DFT-r2SCAN gives the (0001) surface of Li3In3Ga2Nb4O8 in P-3 (remark: on the In side of (0001), next to In) a r²SCAN barrier height Eb for dissociative chemisorption of gaseous H₂ of 1.58 eV, a r2SCAN saddle-point energy for H₂ dissociation of 1.58 eV and a r2SCAN energy of H₂ fragments coadsorbed on neighboring sites of 1.34 eV.

DFT-HSE06 predicts that Ru2TaIn in Fm-3m has a calculated direct gap Eg^dir of 0.47 eV and a calculated SOC-corrected band gap of 0.27 eV.